Computed values

crystal & symmetry & system & theory & remark & result & experiment \\
\hline
Cu2InGaO4 & P-3m1 & (10-10) surface, 5.4 Å film & rSCAN & - & ionization energy 5.23 eV & - \\
Sr2HfSnO6 & I4/m & (100) surface, 11.4 Å film & PBEsol & - & surface energy 1.29 J/m2 & - \\
In2AlP2As & Imm2 & - & RPBE & - & theoretical smallest direct gap 1.002 eV & - \\
Ni & - & (110)-cut slab, approx. thickness 7 Å, Pt instead of the outermost Ni & PBE & - & density of states within about 0.2 eV of the Fermi level 1.671 states/eV per atom; spin polarisation near the Fermi level -55.48 %; largest spin moment on one atom 0.759 μB & - \\
ordered Ga0.75Al0.25As & Pm & - & PBE & doubtful: it includes the strain energy of another functional's geometry & energy of formation -0.37 eV/atom & - \\
galena (PbS) & - & (110) slab, 8.5 Å thick & PBEsol & - & surface energy 0.40 J/m2 & - \\
BiBr3 & C2/m & - & PET-MAD-S 1.6+D3(BJ) (machine-learned potential) & - & energy of formation -1.04 eV/atom & BiBr3 (P21/c): formation enthalpy = -276 kJ/mol (298 K) \\
In3AlGaP5 & Cm & (010) surface, 4.0 Å film & r2SCAN+rVV10 & - & electron affinity 3.59 eV & - \\
IrRh2Sn & I4/mmm & - & PBE & doubtful & density of states within about 0.4 eV of the Fermi level 0.960 states/eV per atom & - \\
Sn2Pd2TaSc & R3m & - & PBE & - & lattice constant a 4.450 Å; lattice constant c 21.92 Å; density 8.957 g/cm³; mean distance to the nearest neighbour 2.688 Å; shortest distance between two atoms 2.648 Å & - \\
Al4Cd & R-3m & (10-11) slab, 5.0 Å thick & PBE & - & surface energy 0.65 J/m2 & - \\
Nb6CN2 & P-31m & - & LAK & - & density of states within about 0.4 eV of the Fermi level 0.337 states/eV per atom & - \\
Pb6SSe3Te2 & P3m1 & Sb substituting for Pb (site 6 of 6), 1 in 18 & r2SCAN+rVV10 & - & substitution energy 1.78 eV & - \\
Hf2CN & R-3m & neutral nitrogen-on-carbon antisite, 28-atom supercell & PW91 & - & density of states within about 0.4 eV of the Fermi level 0.234 states/eV per atom & - \\
GaLiSSe & Pmn2_1 & - & PBE & - & mean electron mass 0.26 m_e & - \\
PtSc2 & Pnma & (001) slab, 12.4 Å thick & PBE & - & theoretical band gap 0.00 eV & - \\